* intermediate in the aqueous cleavage of the Si-N bond of Si(OH)-NH at a corner of the cage Si4(NH)6, whose other corners bear H (a cluster model of silicon nitride) by acid hydrolysis with H3O⁺, 3 further explicit waters, etchant at 1 mol/L, associative path; at this point: adduct: ωB97M-V/SMD//B3LYP-D4 Wiberg bond order (WBO) of the silicon–nitrogen bond to the leaving group 0.40, IAO partial charge of the central Si 1.77 e, partial charge on the leaving nitrogen from intrinsic atomic orbital analysis -0.95 e